Calculated properties

| formula | case | theory | remark | shortest distance from the molecule's H to an inhibitor's O [Å] | height of the precursor's Ru above the undisturbed layer's top heavy atom [Å] | net Bader charge of the adsorbed molecule [e] |
|---|---|---|---|---|---|---|
| amorphous Si3N4 surface with 4.3 NH2 nm⁻² and 4.3 NH nm⁻² | tricarbonyl(2,3-dimethylbutadiene)ruthenium adsorbed on a full inhibitor layer of acetylacetone (enol) (bound by Hacac + NH2* → C5H7O2* + NH3; 3.4 per nm²), 1.16 nm² of surface per supercell | r2SCAN+rVV10 | one patch of a glass that a learned potential made; the slab has a lower form | 2.34 | 2.1 | 0.00 |